Calculated properties

When Cr on Sb's site in rhombohedral Sb2Te3 (R-3m) is calculated with r2SCAN+rVV10, the nearest-neighbour Cr–Te distance, charge state 0 is 2.78 angstrom and the off-centre displacement of the Cr atom at charge 0 is 0.29 angstrom.
When gaseous ZrCl2Br (name: bromodichlorozirconium) is calculated with B2GP-PLYP-D3(BJ)//ωB97X-D3(BJ) (remark: not checked against measurements; a ground state's spin is unsure), the AEA is 1.33 eV and the anion VDE is 1.42 eV.
We ran spin-polarized r2SCAN+rVV10 on geometries relaxed without spin on a shorted capacitor of polar (Pca21) Hf0.5Zr0.5O2 (001) between Ti-ended TiN(111) electrodes (8 cation planes thick, ordered alloy, rock-salt TiN strained to fit the film, abrupt single-domain model, polarization counted from cubic fluorite, polarized from bottom to top, with one O vacancy between cation planes 3 and 4 from the bottom, on a site that is threefold in the bulk, one per 79 Å², neutral cell) (remark: not checked against measurements; the film became distorted at an interface) and found that its E_f(vacancy) (vs. O2 at 0 K, uncorrected) is 6.77 eV.
We ran r2SCAN+rVV10 on the reaction B-C + H2O → B-OH + H-C of one molecule with one B-C bond in amorphous SiBCN with 8% H (modelled as Si28B24N54C8H10) (at one 1.42 Å bond picked for a low transition state, with the attacked B bonded to 1 N and 1 C, and the leaving C to 1 B and 2 Si at angles of 117° and 125° to the bond) (remark: the glass is a bond-switching model; this glass's gap and easiest reactions may be those of defects; the molecule splits at another bond first; the attacked bond doesn't fully break) and found that its calculated Γ-point band gap of the product supercell is 3.08 eV.
We ran hybrid DFT (HSE06) on TaMoN (P4/nmm) (remark: not checked against measurements; the lattice has imaginary phonons at 295 K in one or more functionals) and found that its Fermi surface area (both spin channels included) is 22.5 Å⁻², its average Fermi velocity is 9.54 ×10⁵ m/s and its N(EF) is 0.193 states/(eV atom).
We ran ωB97X-D3(BJ) on the reactant complex of the gas-phase reaction Ru(cyclo[CHCHCHCHN])(EtCp) + Si(OH)(NH2)3 → Ru(OSi(NH2)3)(EtCp) + cyclo[CHCHCHCHNH] (singlet; second reactant: a molecular model of a silanol on nitride; surface modeled: silicon nitride) and found that its separation of the hydrogen and nitrogen atoms between which the reaction forms a bond is 1.85 angstrom and its Mayer bond order of the new H–N bond made by the reaction is 0.04.
When a foreign Mo atom on the (111) crystal face of Cu (#225) (unreconstructed, with the A step (close-packed, with a square microfacet), on the vicinal (557) surface with terraces 12.4 Å wide, one Mo per 7.6 Å of step, with Mo in place of a top-layer Cu atom at the step's foot) is calculated with DFT (PBEsol), the vertical distance above the unrelaxed step edge is -1.91 angstrom, the in-plane offset Δx from the unrelaxed step edge in the step-down direction is 1.52 angstrom and the d_min(Mo-Cu) is 2.52 angstrom.
We ran HISS + one-dimensional multiphonon theory with HSE06 coupling on the (Zn_Si–B_Si) defect complex in c-Si (net spin 1 μB at charge 0 and 0 μB at charge -1) (remark: the spin is unsure; from an extrapolated curve; other routes probably dominate; such values missed their lab check badly, and real capture can be far faster) and found that its σp(T = 300 K) for direct multiphonon capture of a hole at a defect of charge -1 is 6.9e-14 cm².
We ran PBE0-D3(BJ)//ωB97X-D3(BJ) on the gas-phase dissociative ionization e⁻ + SiF2(OEt) → SiF2 + OEt⁺ (rearranged) + 2 e⁻ (remark: not checked against measurements) and found that its thermochemical onset at 0 K is 9.23 eV.
We ran LAK with a full core hole on r2SCAN geometries on an O atom (neighbours Ga at 1.89 Å (which has 4 O), Ga at 2.08 Å (5 O), Zn at 2.09 Å (4 O), Zn at 2.12 Å (5 O)) in non-crystalline In–Ga–Zn oxide with [In]:[Ga]:[Zn] = 1:3:2 (defect-free, quenched sample 3, 1 eV broadening, energy scale calibrated to ZnO's measured peak) (remark: not checked against measurements; a learned potential made the glass) and found that its absolute height of the 1st of 3 peaks in the oxygen K-edge absorption spectrum is 1.11 Mb, its cross section at the 2nd of 3 maxima in the O K-edge NEXAFS is 1.05 Mb and its O K-edge XANES peak cross-section (peak 3 of 3) is 0.62 Mb.
We ran r2SCAN+rVV10 on the reaction SiH4(g) + Cl* → H* + SiH3Cl(g) (exchange with a surface group; the two bonds swap partners) at a surface Ge atom next to Si on Cl/Si(001)-(2×1) (2.36 nm² cell) (remark: other bonds change too) and found that its zero-point correction to Ea from the adsorbed state is 0.00 eV, its ZPE contribution to the saddle-point energy relative to the separated reactants is 0.03 eV and its ΔE_ZPE of the overall reaction, from separated reactants to separated products is 0.03 eV.
We ran ωB97M-V//ωB97X-D3(BJ) on gaseous GeF4(OH2) (name: aquatetrafluorogermanium) and found that its Ge 4s component of the MO hosting the attached electron after dissociation of the anion is 39 %, its F 2p component of the MO hosting the attached electron after dissociation of the anion is 35 %, its Ge 4p component of the MO hosting the attached electron after dissociation of the anion is 19 %, its portion of the attached electron's MO in the fragmented anion not spanned by the occupied free-atom shells is 6 % and its spatial extent (rms radius) of the excess-electron orbital in the fragmented anion is 1.7 angstrom.